Crystal  Case  Functional  Remark  Common logarithm of the rate constant in s⁻¹ for the adsorbed reactant to cross the barrier at 300 °C  Common logarithm of the rate constant in s⁻¹ for the adsorbed reactant to cross the barrier at 400 °C
α-cristobalite SiO2(101) with 4.9 single silanols per nm²  reaction O-Sb(OEt)2* + H2S → O-Sb(OEt)(SH)* + EtOH (co-reactant's ligand exchange; following O-H* + Sb(OEt)3 → O-Sb(OEt)2* + EtOH; the grafted Sb is bonded to one O of the surface), 1.63 nm² cell  transition-state theory on rev-vdW-DF2//r²SCAN+rVV10  r2SCAN+rVV10 missed its lab check on barriers  7.9  8.4